Computed values

| formula | space group | case | expt. | theory | remark | result |
|---|---|---|---|---|---|---|
| cubic Fe2TiIn | #225 | - | - | revTPSS | - | highest magnetic moment on any atom 0.66 μ_B; net magnetization 0.19 T; abs((N_↑ − N_↓)/(N_↑ + N_↓)) at EF 85 %; energy by which FM order is favored over the best competing order 17 meV per magnetic atom |
| Nb3Cr3N | Fd-3m | - | - | PBEsol | - | bulk modulus K 262 GPa |
| monoclinic BaY2F8 | #12 | start: r²SCAN | - | G₀W₀@r2SCAN | - | minimum direct gap from r²SCAN-based G₀W₀ 11.62 eV; G₀W₀/r²SCAN gap difference Eg(direct) − Eg(fundamental) 0.08 eV |
| rhombohedral YGaO3 | #148 | - | - | r2SCAN | - | magnetization M 0.00 Bohr magnetons per atom |
| cubic Ca3AgO4 | #221 | - | - | r2SCAN, with independent particles | - | optical constant k of the film at 193 nm 0.67; film RI at 193 nm 1.94; absorber thickness for OD = 3 at λ = 193 nm 158 nm |
| rhombohedral ordered Cd0.8Zn0.2S | #160 | - | - | r2SCAN | - | a-axis lattice thermal conductivity at 300 K (r2SCAN, phonon BTE) 7.93 W/mK; lattice thermal conductivity along the b axis at 300 K (BTE, r2SCAN) 7.93 W/mK; c-axis lattice thermal conductivity at 300 K from the Boltzmann transport equation with r2SCAN 6.90 W/mK; MFP below which phonons contribute 50% of κ_lat at 300 K (r²SCAN, BTE) 112.5 nm; direction-averaged phonon thermal conductivity of the isotopically pure crystal at 300 K from the Boltzmann transport equation with r2SCAN 7.84 W/mK; r2SCAN BTE 4ph share of heat-carrying phonon scattering at T = 300 K 27.0 % |
| tetragonal MgHgSi2P4 | #82 | - | - | r2SCAN | - | largest principal value of the r2SCAN BTE lattice thermal conductivity tensor at 300 K 7.28 W/mK |
| KBa4O5 | Immm | - | - | r2SCAN+rVV10, from the optical spectrum | - | plasma frequency of the Drude term 2.08 eV |
| double perovskite Sr2FeMoO6 | #87 | - | saturation magnetisation = 0.25 T (298 K) | r2SCAN+U | - | highest magnetic moment on any atom 3.95 μ_B; net magnetization 0.38 T; abs((N_↑ − N_↓)/(N_↑ + N_↓)) at EF 100 %; energy by which FM order is favored over the best competing order 10 meV per magnetic atom |
| monoclinic Te2O5 | #4 | - | - | derived from HSE06, and from the Bethe-Salpeter equation (on r2SCAN's bands, from G0W0's gap), with any spin-orbit correction | - | first bright exciton energy with spin-orbit correction 3.73 eV |
| monoclinic Hf2TiO6 | #15 | - | - | r2SCAN | - | V/N 10.9 Å^3/atom |
| Pb2TiO(AsO4)2 | C2/c | - | - | r2SCAN | - | formation enthalpy -1.83 eV atom⁻¹ |
| (0 0 1)-oriented tetragonal CaTi2Rh3 surface | #123 | - | - | r2SCAN | - | work function Φ 2.11 eV |
| trigonal Pr2CF2 | #164 | - | - | BSE on r2SCAN | - | carbon K-edge XANES linear dichroic signal 1.37 Mb; redshift of the first carbon K-edge peak from the conduction band onset by the Bethe-Salpeter equation -2.4 eV |
| cubic ordered ZnTe0.25Se0.75 | #215 | - | - | at 0 K, r2SCAN+rVV10 | - | largest clamped electro-optic coefficient 2.86 pm/V; clamped n³r along the optimal direction 50.8 pm/V; maximum clamped n³r/ε (ε along the applied field) 5.22 pm/V |
| (2 1 1)-oriented tetragonal Hf2Ni surface | #140 | nonmagnetic calculation | - | r2SCAN | - | γ_surf 2.02 J/m2 |
| orthorhombic La3Os | #62 | - | - | r2SCAN | - | relative width of the superconducting gap distribution on the Fermi surface (r2SCAN functional) 30 %; ξ_clean (r²SCAN) 13 nm; clean-limit London penetration depth (r2SCAN) 192 nm; r2SCAN-calculated λ × mean-squared phonon energy 73 meV²; r2SCAN logarithmically averaged phonon energy ħω_log 5.0 meV |
| olivine Cd2GeO4 | - | - | - | r2SCAN+rVV10, averaged at 300 K | - | average effective mass of holes 2.26 mₑ |
| LiCo3Ga4 | Pmmm | - | - | r2SCAN+DMFT at 600 K with a fixed double counting | with mostly assumed scattering | κe(600 K) from paramagnetic DMFT 28.8 W/mK |
| orthorhombic AlSiCN | #31 | - | - | optB86b-vdW | - | magnetization M 0.00 Bohr magnetons per atom |
| rhombohedral Zn3In2Te6 | #146 | - | - | r2SCAN | - | ρ 5.58 g/cc; energy relative to the most stable decomposition products 18 meV/atom; E_coh per atom 2.58 eV atom⁻¹ |
| hexagonal Ba3GaN3 | #176 | temperature: 900, bands: hse06, doping: 19 | - | Boltzmann transport at a constant relaxation time (r2SCAN's bands fitted to HSE06's, with spin-orbit coupling) | - | thermopower at 900 K for 10¹⁹ cm⁻³ hole doping within the constant scattering time approximation 566 μV/K; conductivity effective mass m*c for 10¹⁹ cm⁻³ p-type doping at 900 K 1.78 mₑ; hole Fermi-surface complexity factor (carrier density 10¹⁹ cm⁻³, T = 900 K) 1.9; power factor S²σ at optimal hole doping at 900 K for a relaxation time of 10 fs 46.4 μW/(cm K²); maximum p-type power factor along the best axis at 900 K (τ = 10 fs) 118.8 μW/(cm K²); p-type PF_best/PF_worst at 900 K and the optimal doping for the best axis 10.4 |
| beta-MoGe2 | I4/mmm | - | - | r2SCAN | - | r2SCAN electron-phonon resistivity at 300 K in the lowest-resistivity direction, including any SOC correction 19.93 μΩ·cm |
| ZrTe5 | Cmcm | - | density = 6.102 g/cm³ (X-ray lattice constants) | r2SCAN+rVV10 | - | ρ 5.95 g/cc; energy relative to the most stable decomposition products -19 meV/atom; E_coh per atom 3.66 eV atom⁻¹; electronic DOS g(EF) 0.03 per eV per atom |
| monoclinic CaAl2O4 | #11 | - | - | the Bethe-Salpeter equation (on r2SCAN's bands) | - | Eb^BSE (lowest singlet exciton) 0.961 eV; energy of the lowest singlet exciton relative to the lowest triplet 54.2 meV; oscillator strength f of the lowest-energy bright exciton, maximized over light polarization 1.8 per nm³; total oscillator strength density of the lowest-lying bright exciton 0.61 per nm³; energy difference ΔE between the first non-dark singlet state and the lowest singlet state 106 meV; E(first bright exciton) − E(S1) 106 meV |
| (0 0 1)-oriented tetragonal La3Cu2 surface | #139 | - | - | r2SCAN | - | γ_surf 0.68 J/m2 |
| orthorhombic YSe2 | #71 | - | - | HSE06 | - | calculated band gap Eg 1.02 eV |
| (1 0 0)-oriented cubic Y4PdCd surface | #216 | - | - | r2SCAN | - | γ_surf 1.19 J/m2 |
| BaSrNi2O6 | P-6m2 | - | - | r2SCAN | - | V/N 12.6 Å^3/atom |
| trigonal InGeTe | #156 | - | - | r2SCAN+rVV10 | - | V/N 26.2 Å^3/atom |
| tetragonal Fe4Ni5 | #139 | double counting: fixed, bands: r2scan, kelvin: 600 | - | r2SCAN+DMFT at 600 K with a fixed double counting | - | change in resistivity ρ on lowering the assumed scattering rate from Γ to Γ/10 8 %; paramagnetic PF (DMFT, 600 K) 0.2 μW/(cm K²); κe(600 K) from paramagnetic DMFT 18.8 W/mK |
| In2V2O7 | Fd-3m | - | - | derived from Berry phases for the Born charges (r2SCAN+U) | - | maximum principal-axis Born charge Z* for V 7.08 e |